Calculated properties

| crystal | symmetry | system | method | remark | result |
|---|---|---|---|---|---|
| TaW₃Mo₃ | Cm | under biaxial strain of +1% in the (001) plane, other dimensions fixed | SevenNet-0 (machine-learned potential) | - | E_strain 5.575 meV per atom; average of the two in-plane principal stresses (tension taken as positive) 5.309 GPa |
| CoAg₂Cu | Ama2 | -2% [010] uniaxial strain | EAM (force field) | - | E_strain 1.976 meV per atom; uniaxial stress (+ tensile, − compressive) -2.149 GPa |
| BiSbO₄ | Cmmm | under biaxial strain of +0.8% in the (001) plane | MACE-MPA-0 (machine-learned potential) | - | E_strain 1.409 meV per atom; average of the two in-plane principal stresses (tension taken as positive) 1.902 GPa |
| Sc₄AlN₅ | R-3m | +2.4% strain along [0001], no Poisson relaxation | PBEsol | - | E_strain 8.446 meV per atom; uniaxial stress (+ tensile, − compressive) 10.83 GPa |
| TaSnTe₄ | - | free-standing 2D crystal, both in-plane lattice constants changed by +1% | PBEsol | - | E_strain 1.750 meV per atom; mean normal membrane stress (tension positive) 0.583 N/m |
| 4H-ZnS | P6₃mc | under biaxial strain of +0.8% in the (0001) plane | Stillinger-Weber (force field) | - | E_strain 0.730 meV per atom; average of the two in-plane principal stresses (tension taken as positive) 0.736 GPa |
| InGa3Te4 | P3m1 | -1% biaxial strain in the (0001) plane | PBE+D3(BJ) | - | E_strain 1.663 meV per atom; average of the two in-plane principal stresses (tension taken as positive) -0.825 GPa |
| Mg₂CdZn₃O₆ | Pmmm | under biaxial strain of -1.6% in the (001) plane | PET-OMat-S (machine-learned potential) | - | E_strain 4.958 meV per atom; average of the two in-plane principal stresses (tension taken as positive) -4.685 GPa |
| zinc-blende BP | F-43m | -1% uniaxial strain along [111] | GFN1-xTB (tight binding) | - | E_strain 1.353 meV per atom; uniaxial stress (+ tensile, − compressive) -3.666 GPa |
| Al₄TeSeS₂ | P3m1 | under biaxial strain of +1% in the (0001) plane | HSE06 | doubtful: it includes the strain energy of another functional's geometry | E_strain -3.710 meV per atom |
| ScInAlN₃ | P3m1 | under biaxial strain of +1% in the (0001) plane, other dimensions fixed | PET-OMAD-S (machine-learned potential) | - | E_strain 3.382 meV per atom; average of the two in-plane principal stresses (tension taken as positive) 4.956 GPa |
| CdHgTe₂ | Pmc2₁ | +3.6% strain along [100], no Poisson relaxation | r2SCAN | - | E_strain 7.648 meV per atom; uniaxial stress (+ tensile, − compressive) 1.969 GPa |
| GaAlP₂ | P3m1 | +3% [0001] uniaxial strain | LDA | - | E_strain 9.235 meV per atom; uniaxial stress (+ tensile, − compressive) 5.010 GPa |
| B20 MnSi | - | under biaxial strain of -2.4% in the (001) plane | MACE-MPA-0 (machine-learned potential) | - | E_strain 16.57 meV per atom; average of the two in-plane principal stresses (tension taken as positive) -9.561 GPa |
| TiMo₃CN₃ | P3m1 | under biaxial strain of -2.25% in the (11-20) plane | SevenNet-0 (machine-learned potential) | - | E_strain 17.35 meV per atom; average of the two in-plane principal stresses (tension taken as positive) -11.92 GPa |
| Co₂Ni₃Si₁₀ | I4/mmm | under biaxial strain of -4.5% in the (001) plane, other dimensions fixed | GFN1-xTB (tight binding) | - | E_strain 55.24 meV per atom; average of the two in-plane principal stresses (tension taken as positive) -15.41 GPa |
| InGa₄As₅ | R3m | +1.6% [1-100] uniaxial strain | PBE | - | E_strain 1.688 meV per atom; uniaxial stress (+ tensile, − compressive) 1.442 GPa |
| Sn3Si7 | I-4m2 | -0.75% uniaxial strain along [001] | PET-OMAD-S (machine-learned potential) | - | E_strain 0.306 meV per atom; uniaxial stress (+ tensile, − compressive) -0.512 GPa |
| Y₅Si₃C | P6₃/mcm | +1.2% [1-100] uniaxial strain | PBE | - | E_strain 1.182 meV per atom; uniaxial stress (+ tensile, − compressive) 1.516 GPa |
| trigonal Te | P3₂21 | +0.8% [11-20] uniaxial strain | PET-OMat-S (machine-learned potential) | doubtful: it relaxed to a cell whose proportions differ from the given one's by over 8% | E_strain 0.090 meV per atom; uniaxial stress (+ tensile, − compressive) 0.104 GPa |
| KLaZr2O6 | I-42m | +1.5% biaxial strain in the (100) plane | MACE-MPA-0 (machine-learned potential) | - | E_strain 5.324 meV per atom; average of the two in-plane principal stresses (tension taken as positive) 3.878 GPa |
| Fe₁₄CoNi | Cmmm | under biaxial strain of -0.5% in the (001) plane | EAM (force field) | - | E_strain 0.618 meV per atom; average of the two in-plane principal stresses (tension taken as positive) -1.713 GPa |
| RuIr₃Ni₂Si₃ | P3m1 | -3% strain along [0001], no Poisson relaxation | PET-OMAD-S (machine-learned potential) | - | E_strain 10.38 meV per atom; uniaxial stress (+ tensile, − compressive) -7.924 GPa |
| TaNbN₂ | P-3m1 | under biaxial strain of +2.4% in the (0001) plane | PET-OMAD-S (machine-learned potential) | - | E_strain 20.43 meV per atom; average of the two in-plane principal stresses (tension taken as positive) 12.56 GPa |